Q: What does AM05 give for Al2N3Y(100) surface in P21/m, #11 (d_slab = 11.1 Å)?
A: The valence band maximum below the vacuum level is 2.36 eV.